## cubic InAl$_{3}$P$_{4}$ (P$\bar{4}$3m, cubic), C interstitial (C$_\text{i}$), alloy with an ordered atomic arrangement
DD-RSH-CAM results
C–P nearest-neighbour bond length for charge +2: 1.76 Å
C–P nearest-neighbour bond length for charge +1: 1.79 Å
C–P nearest-neighbour bond length for charge 0: 1.77 Å
C–P nearest-neighbour bond length for charge -1: 1.77 Å
C–P nearest-neighbour bond length for charge -2: 1.84 Å